Gd-doped antipolar orthorhombic Pbca ZrO2 with 6.25% Gd on the cation sites and 1.56% charge-compensating O vacancies on the O sites, clamped to the polar phase's (111) plane at +1% biaxial strain, in its own lowest orientation, one quasi-random Zr30Gd2O63 cell / r²SCAN+rVV10 / Gd effective coordination number: 6.5 / average bond length of Gd: 2.307 Å / Zr effective coordination number: 6.7 / average bond length of Zr: 2.154 Å / O effective coordination number: 3.4 / average bond length of O: 2.158 Å